Simulation summary

AlP(110) (F-43m)/AlInN2(100) (Pmc21) [wurtzite (11-20)] | r2SCAN+rVV10 | W_sep: 1.74 J/m2 | smallest cross-interface atomic separation: 1.81 Å | interface dipole potential: 1.48 eV
Pnma CaZrO3(001) on Pbam PbZrO3(100) | r2SCAN+rVV10 | W_sep: 0.905 J/m2 | smallest cross-interface atomic separation: 2.15 Å | interface dipole potential: -1.10 eV
R32 Ni3S2(10-11) on I4/mmm NbPd3(001) | r2SCAN+rVV10 | W_sep: 3.31 J/m2 | smallest cross-interface atomic separation: 2.37 Å | V_CPD: -0.0694 eV
Ga2AsP(100) (P-4m2) [zincblende (110)]/BaCu4S3(011) (Cmcm) | r2SCAN+rVV10 | W_sep: 0.814 J/m2 | smallest cross-interface atomic separation: 2.15 Å | interface dipole potential: 0.876 eV
I4/mmm SrGa4(101) on P-62m SrP(10-10) | r2SCAN+rVV10 (remark: this method failed a lab check: work of separation) | W_sep: 1.44 J/m2
Sr3SiO5(101) (P4/ncc)/BN(110) (F-43m) | r2SCAN+rVV10 | W_sep: 1.53 J/m2 | smallest cross-interface atomic separation: 1.42 Å | interface dipole potential: -2.28 eV
TbZn(110) (Pm-3m)/K2PtCl6(110) (Fm-3m) | r2SCAN+rVV10 (remark: this method failed a lab check: work of separation) | W_sep: 2.09 J/m2
Fm-3m ScAs(100) on P63/mmc MoS2(0001) | r2SCAN+rVV10 (remark: this method failed a lab check: work of separation) | W_sep: 0.385 J/m2
bilayer BiSe2O5(OH) | r2SCAN+rVV10 | work of separation W_sep: 0.319 J/m2 | interlayer shear force constant per unit area: 35.0 GPa/nm | interlayer gap d_gap (nucleus to nucleus): 1.93 Å
Pt(001)/BaO-ended cubic perovskite-type BaZrO3(001) | r2SCAN+rVV10 (remark: this method failed a lab check: a work of adhesion's change between two substrates) | W_sep: 1.35 J/m2 | min(W_sep, 2γ_metal): 1.35 J/m2 | angle of contact: 117 °
SrSb2O6(10-12) (P-31m)/GeAsSe(001) (Pnna), lattice match 2 | r2SCAN+rVV10 | W_sep: 0.327 J/m2 | smallest cross-interface atomic separation: 2.71 Å | interface dipole potential: 0.828 eV
Ccce AuSn4(001) on P-3m1 Pr2O3(0001) | r2SCAN+rVV10 (remark: this method failed a lab check: work of separation) | W_sep: 0.668 J/m2
InAs(110) (F-43m)/Rb2PbCl6(110) (Fm-3m) | r2SCAN+rVV10 | W_sep: 0.798 J/m2 | smallest cross-interface atomic separation: 2.23 Å | interface dipole potential: -1.15 eV
Bi3Se4(0001) (R-3m)/InGaZnO4(11-20) (R3m) | r2SCAN+rVV10 (remark: this method failed a lab check: work of separation) | W_sep: 0.448 J/m2
BaBr2(001) (Pnma)/MoSe2(0001) (P63/mmc) | r2SCAN+rVV10 | W_sep: 0.276 J/m2 | smallest cross-interface atomic separation: 3.44 Å | interface dipole potential: 0.200 eV
Nb(100) (Im-3m)/ZrO2(11-1) (P21/c) | r2SCAN+rVV10 (remark: this method failed a lab check: work of separation) | W_sep: 2.28 J/m2